Calculated properties

* MnAuZn6 [P4/mmm, No. 123], opposite spins on successive (110) layers: PBEsol volume 14.0 Å³ per atom
* InGa3As3Sb [P3m1, No. 156]: r2SCAN volume 25.7 Å³ per atom
* SrTaNiAs2 [I-4m2]: PBEsol volume 20.1 Å³ per atom
* MgBe3SeTe3 [R3m, No. 160]: SG4 volume 23.0 Å³ per atom
* Rh8Cu [I4/mmm, No. 139]: PET-OMat-S (machine-learned potential) volume 13.9 Å³ per atom
* W2Ru5Cu [Amm2, No. 38]: optB88-vdW volume 14.1 Å³ per atom
* Nb2Co8NiTi [P3m1, No. 156]: SevenNet-0 (machine-learned potential) volume 12.3 Å³ per atom
* MgBi2Te4 [R-3m]: rev-vdW-DF2 volume 32.4 Å³ per atom
* Ni8AgAu3 [P-6m2, No. 187]: optPBE-vdW volume 13.7 Å³ per atom
* Sn4S3Te [Cmmm, No. 65]: SG4 volume 25.1 Å³ per atom
* SiH8 [I-4m2, No. 119], pressurized to 2 GPa: rev-vdW-DF2 volume 8.8 Å³ per atom
* CrHf2Pd [Fm-3m, No. 225]: PET-OMat-S (machine-learned potential) volume 17.2 Å³ per atom